Crystal; Space group; Case; experiment; Theory; Result
Bi4P2Se3S; Cm, #8; -; -; r²SCAN; "density 7.101 g/cm^3; average nearest-neighbor distance ⟨dNN⟩ 2.577 Å; a-axis lattice constant 10.97 Å; b-axis length 4.084 Å; length of lattice vector c 13.17 Å; β angle of the conventional unit cell 112.4 degrees"
Cu4BaSb2; Cmmm, #65; -; -; r²SCAN; "density 7.087 g/cm^3; average nearest-neighbor distance ⟨dNN⟩ 2.698 Å; a-axis lattice constant 4.305 Å; b-axis length 15.93 Å; length of lattice vector c 4.338 Å; average of the 4 shortest interatomic distances from the Sb site 2.592 Å"
ordered Cs0.5Rb1.5Se; P-4m2, #115; -; -; HSE; "density 3.332 g/cm^3; average nearest-neighbor distance ⟨dNN⟩ 3.527 Å; a-axis lattice constant 5.778 Å; length of lattice vector c 8.171 Å; average of the 8 shortest interatomic distances from the Se site 3.538 Å"
Zn3Y; Pm-3m, #221; -; -; GGA-PBEsol; "density 6.435 g/cm^3; average nearest-neighbor distance ⟨dNN⟩ 2.963 Å; a-axis lattice constant 4.190 Å; average of the 12 shortest interatomic distances from the Zn site 2.963 Å"
ordered ZrS1.75Te0.25; R3m, #160; -; -; r²SCAN; "density 3.981 g/cm^3; average nearest-neighbor distance ⟨dNN⟩ 2.595 Å; a-axis lattice constant 7.571 Å; length of lattice vector c 18.07 Å; average of the 6 shortest interatomic distances from the Zr site 2.616 Å"
cinnabar-type HgSe; P3_221, #154; -; HgSe (cubic, F-43m): density = 8.26 g/cm³; r²SCAN; "density 8.336 g/cm^3; average nearest-neighbor distance ⟨dNN⟩ 2.516 Å; a-axis lattice constant 4.414 Å; length of lattice vector c 9.902 Å; average of the 4 shortest interatomic distances from the Se site 2.893 Å"
CuLuMgP2; P3m1, #156; -; -; r²SCAN; "density 5.883 g/cm^3; average nearest-neighbor distance ⟨dNN⟩ 2.497 Å; a-axis lattice constant 3.969 Å; length of lattice vector c 6.719 Å; average of the 12 shortest interatomic distances from the Lu site 3.055 Å"
Ti4WC5; P-6m2, #187; -; -; GGA-PBEsol; "density 6.928 g/cm^3; average nearest-neighbor distance ⟨dNN⟩ 2.168 Å; a-axis lattice constant 2.972 Å; length of lattice vector c 13.64 Å; average of the 6 shortest interatomic distances from the Ti site 2.198 Å"
Al2LaSrSi2; P-3m1, #164; -; -; r²SCAN; "density 3.880 g/cm^3; average nearest-neighbor distance ⟨dNN⟩ 2.747 Å; a-axis lattice constant 4.231 Å; length of lattice vector c 9.292 Å; average of the 12 shortest interatomic distances from the Sr site 3.410 Å"
Cd2Zn2RhSc; Imm2, #44; -; -; HSE; "density 8.174 g/cm^3; average nearest-neighbor distance ⟨dNN⟩ 2.721 Å; a-axis lattice constant 5.132 Å; b-axis length 5.411 Å; length of lattice vector c 7.365 Å; mean Zn–neighbor distance (6 nearest neighbors) 2.602 Å"
ZrY2P3; I4/mmm, #139; -; -; r²SCAN; "density 4.722 g/cm^3; average nearest-neighbor distance ⟨dNN⟩ 2.718 Å; a-axis lattice constant 3.920 Å; length of lattice vector c 16.57 Å; average of the 6 shortest interatomic distances from the P site 2.769 Å"
K2NiF4-type MgRb2F4; I4/mmm, #139; -; a = 4.055, c = 13.79 Å (K2NiF4 type); r²SCAN; "density 3.999 g/cm^3; average nearest-neighbor distance ⟨dNN⟩ 2.244 Å; a-axis lattice constant 4.043 Å; length of lattice vector c 13.78 Å; average of the 6 shortest interatomic distances from the Mg site 2.011 Å"
CdB2PbO6; R-3, #148; -; -; r²SCAN; "density 6.422 g/cm^3; average nearest-neighbor distance ⟨dNN⟩ 1.549 Å; a-axis lattice constant 4.934 Å; length of lattice vector c 16.09 Å; average of the 6 shortest interatomic distances from the Pb site 2.177 Å"
NbGaO4; F-43m, #216; +1.5% [110] uniaxial strain; -; r²SCAN; "density 2.506 g/cm^3; average nearest-neighbor distance ⟨dNN⟩ 1.821 Å; minimum first-shell distance around Nb 1.832 Å; largest Nb–ligand distance in the first coordination shell 1.839 Å; strain averaged over the two transverse directions -0.616 %"
AlHf4TiC2; P-6m2, #187; -; -; r²SCAN; "density 10.12 g/cm^3; average nearest-neighbor distance ⟨dNN⟩ 2.451 Å; a-axis lattice constant 3.232 Å; length of lattice vector c 14.74 Å; average of the 3 shortest interatomic distances from the Hf site 2.267 Å"
Al3AgBa; I4mm, #107; -; -; GGA-PBEsol; "density 4.761 g/cm^3; average nearest-neighbor distance ⟨dNN⟩ 2.811 Å; a-axis lattice constant 4.459 Å; length of lattice vector c 11.44 Å; average Al-site bond length (first coordination sphere) 2.706 Å"